Calculated properties

Sn5SiAs6 in Cm, #8
functional: HISS
calculated energy band gap: 0.95 eV

Ti4Pt in R-3m
functional: rev-vdW-DF2
calculated energy band gap: 0.00 eV